Relaxed structures from a DFT study of these cases:
- bulk polar (Pca21) Hf0.5Zr0.5O2; ordered alloy, stress-free
- bulk bcc Mo; stress-free
- a shorted capacitor of polar (Pca21) Hf0.5Zr0.5O2 (001) between Mo(110) electrodes; 8 cation planes thick, ordered alloy, bcc Mo strained to fit the film, abrupt single-domain model

They can include metastable forms, forms that only their symmetry keeps from distorting, and reference structures, such as a clean host or a free molecule. Many lattices were held, and may come from another functional. Learned potentials proposed many of the starting structures, and made any amorphous part.

A periodic stack of film and electrode (24 Hf, 55 Mo, 97 O and 24 Zr atoms), relaxed in r2SCAN+rVV10 with its third lattice vector free:
200
Lattice="5.2453 0 0 0.0046 15.1053 0 1.2193 2.6552 31.7441" pbc="T T T"
Hf 5.102 5.011 0.056
O 0.766 1.608 0.562
O 3.384 5.994 0.632
O 3.381 11.04 0.643
O 0.754 11.642 0.716
O 3.443 0.975 0.754
O 0.808 6.613 0.805
O 1.414 3.974 1.092
O 4.006 8.595 1.139
O 4.047 3.61 1.2
O 1.368 9.086 1.156
O 4.007 13.628 1.167
O 1.364 14.126 1.17
Hf 0.17 2.59 2.438
Zr 2.762 5.006 2.465
Hf 0.164 7.693 2.486
Zr 2.778 10.049 2.452
Hf 0.167 12.698 2.465
Zr 2.798 15.026 2.504
O 1.933 1.657 3.113
O 4.571 0.926 3.184
O 4.532 5.988 3.161
O 1.91 6.695 3.201
O 4.554 11.013 3.178
O 1.929 11.739 3.168
O 3.835 3.617 3.701
O 1.185 3.998 3.664
O 3.845 8.658 3.707
O 1.212 9.058 3.717
O 3.871 13.664 3.723
O 1.22 14.074 3.725
Zr 2.449 2.625 4.988
Hf 5.063 4.967 4.978
Zr 2.45 7.668 5.013
Hf 5.068 10.008 4.999
Zr 2.454 12.7 5.021
Hf 5.08 15.037 5.013
O 3.289 0.889 5.622
O 0.671 1.655 5.658
O 3.312 5.945 5.662
O 0.673 6.675 5.695
O 3.312 10.975 5.677
O 0.683 11.704 5.703
O 4.017 3.597 6.241
O 1.371 4.016 6.221
O 4.023 8.635 6.261
O 1.373 9.042 6.258
O 4.021 13.66 6.251
O 1.377 14.075 6.257
Hf 5.418 2.65 7.517
Zr 2.781 4.978 7.521
Hf 5.413 7.671 7.528
Zr 2.786 10.013 7.533
Hf 5.411 12.712 7.531
Zr 2.792 15.071 7.528
O 4.595 0.903 8.12
O 1.96 1.716 8.125
O 4.544 5.977 8.208
O 1.931 6.712 8.189
O 4.547 11.006 8.244
O 1.936 11.735 8.195
O 3.864 3.609 8.779
O 1.218 4.042 8.771
O 3.855 8.641 8.805
O 1.22 9.049 8.796
O 3.874 13.672 8.76
O 1.232 14.085 8.776
Hf 5.048 4.986 10.045
Hf 5.076 15.063 10.016
Zr 2.427 2.66 10.065
Zr 2.439 7.651 10.078
Hf 5.067 9.973 10.052
Zr 2.469 12.711 10.05
O 3.265 0.882 10.542
O 0.612 1.737 10.575
O 3.284 5.945 10.729
O 0.632 6.729 10.708
O 0.708 11.674 10.703
O 3.377 11.023 10.839
O 3.984 3.62 11.314
O 1.324 4.1 11.309
O 4.015 13.691 11.255
O 1.361 14.058 11.292
O 4.007 8.639 11.354
O 1.366 9.051 11.358
Hf 5.43 2.68 12.519
Hf 5.36 12.622 12.498
Zr 2.779 15.106 12.49
Zr 2.789 4.93 12.638
Hf 5.4 7.637 12.588
Zr 2.793 9.989 12.625
O 2.061 1.904 12.828
O 4.717 15.957 12.98
O 4.584 5.906 13.237
O 1.941 6.72 13.193
O 1.899 11.703 13.225
O 4.518 10.994 13.516
O 3.877 13.513 13.7
O 1.041 13.985 13.785
O 3.933 3.509 13.872
O 1.276 4.001 13.912
O 3.894 8.605 13.914
O 1.244 9.022 13.929
O 2.833 15.464 14.55
Zr 2.362 12.982 14.95
Hf 4.839 15.084 14.946
Zr 2.484 2.398 14.994
Hf 5.04 4.876 15.143
Zr 2.408 7.56 15.118
Hf 5.103 9.918 15.18
O 0.643 1.641 15.442
O 3.196 5.829 15.6
O 5.853 6.624 15.808
O 1.161 11.53 15.816
O 3.892 3.656 16.441
O 3.863 8.596 16.397
O 3.848 13.699 16.39
O 1.182 14.103 16.373
O 3.671 16.374 16.417
O 1.15 3.889 16.508
O 1.284 8.929 16.555
O 4.017 11.151 16.56
Hf 5.393 12.589 17.321
Hf 5.157 2.308 17.411
Hf 5.246 7.568 17.625
Zr 2.74 9.965 17.646
Zr 2.63 4.766 17.653
Zr 2.752 15.036 17.762
O 1.752 1.695 18.073
O 3.875 6.251 18.146
O 4.726 15.495 18.341
O 1.239 11.111 18.402
O 1.278 6.222 18.545
O 1.461 13.518 18.905
Mo 1.796 2.273 20.075
Mo 5.601 10.275 20.103
Mo 2.634 11.941 20.055
Mo 4.143 3.541 20.249
Mo 1.219 4.885 20.238
Mo 1.029 7.657 20.23
Mo 3.791 6.3 20.252
Mo 3.399 9.058 20.255
Mo 5.034 13.165 20.344
Mo 4.564 15.992 20.267
Mo 2.221 14.644 20.522
Mo 1.781 9.78 22.346
Mo 4.16 11.095 22.348
Mo 1.269 12.44 22.345
Mo 5.578 2.91 22.4
Mo 2.71 4.275 22.388
Mo 5.127 5.646 22.385
Mo 2.269 7.007 22.395
Mo 4.658 8.371 22.395
Mo 3.662 13.852 22.412
Mo 6.014 15.305 22.423
Mo 3.17 16.702 22.442
Mo 1.763 2.238 24.572
Mo 4.149 3.605 24.591
Mo 1.292 4.959 24.587
Mo 3.696 6.323 24.581
Mo 6.094 7.714 24.566
Mo 3.207 9.067 24.57
Mo 5.587 10.431 24.555
Mo 2.735 11.798 24.563
Mo 5.124 13.174 24.573
Mo 2.237 14.55 24.565
Mo 4.608 15.949 24.573
Mo 2.224 6.989 26.749
Mo 3.658 13.85 26.72
Mo 6.093 15.25 26.731
Mo 3.211 16.611 26.723
Mo 5.561 2.913 26.772
Mo 2.713 4.297 26.786
Mo 5.105 5.623 26.792
Mo 4.606 8.371 26.764
Mo 1.78 9.801 26.797
Mo 4.143 11.14 26.773
Mo 1.267 12.486 26.786
Mo 3.3 9.017 28.8
Mo 4.598 15.825 28.763
Mo 1.864 17.367 28.781
Mo 6.118 7.703 28.864
Mo 5.08 13.268 28.853
Mo 4.199 3.474 29.002
Mo 1.163 4.792 29.026
Mo 3.639 6.211 28.96
Mo 5.58 10.327 29.026
Mo 2.739 11.966 28.972
Mo 2.16 14.536 28.965
O 2.535 7.655 30.225
O 4.577 11.848 30.343
O 5.339 6.39 30.356
O 1.917 16.127 30.473
O 4.512 16.982 30.509
O 1.833 11.002 30.558
Zr 3.774 5.207 31.734
Zr 3.641 10.318 31.68
Hf 6.27 12.666 31.697
Zr 3.628 15.379 31.685
Hf 6.261 17.653 31.662
